First-principles data

With DFT (r2SCAN), we obtain for Gd2GeO5 (C2/c) (at 600 K) a median free path (heat carriers) of 9.3 nm, a median speed (heat carriers) of 2.3 km/s and a median lifetime (heat carriers) of 3.7 ps.
With DFT (r2SCAN), we obtain for YGa₆ (No. 125) a formation energy of -0.3 eV/atom.
Calculations on MgHgSi₂P₄ (No. 82) with DFT (r2SCAN) yield a largest Pockels coefficient of 4.00 pm/V, a largest n3r of 122 pm/V and a largest n3r over the permittivity along the field of 9.64 pm/V.
With r2SCAN+rVV10, we obtain for Bi₂OS₂ (No. 12) (at a temperature of 300 K) a median speed (heat carriers along the best direction) of 1.6 km/s and a median lifetime (heat carriers along the best direction) of 6.6 ps.
Calculations on valence-band holes in CuInTiS₄ (No. 74) with r2SCAN + spin-orbit coupling (remark: The undoped crystal's own electrons and holes change the coefficient by 10 μV/K or more up to 10¹⁹ per cm³ at 300 K, up to 10²⁰ at 600 K and up to 10²¹ at 900 K, and the second set's often at heavier doping and lower temperature too. Those values hang on the gap, and on giving electrons and holes the same relaxation time. r2SCAN can close a real gap. HSE06 gives these bands a gap of 0.58 eV) yield a highest power factor over relaxation time (300 K) of 16 ×10¹⁰ W/(m K² s), a highest power factor over relaxation time (600 K) of 36 ×10¹⁰ W/(m K² s) and a highest power factor over relaxation time (900 K) of 45 ×10¹⁰ W/(m K² s).
With DFT (r2SCAN), we obtain for rock-salt ScS (Fm-3m) (remark: without LO-TO splitting) a highest zone-center phonon of 315 cm-1.
With r2SCAN+rVV10, we obtain for K2SiAs2 (Ibam) (at 600 K) a frequency below which heat is carried in 100 nm grains (50%) of 45 cm-1 and a frequency below which heat is carried in 100 nm grains (90%) of 326 cm-1.
With HSE06 + spin-orbit coupling, we obtain for electrons in AuScSnTe3 (P21/m) a Seebeck coefficient at 600 K (doping 1e+18 per cm³) of -361 μV/K, a Seebeck coefficient at 600 K (doping 1e+19 per cm³) of -409 μV/K, a Seebeck coefficient at 600 K (doping 1e+20 per cm³) of -231 μV/K and a Seebeck coefficient at 600 K (doping 1e+21 per cm³) of -91 μV/K.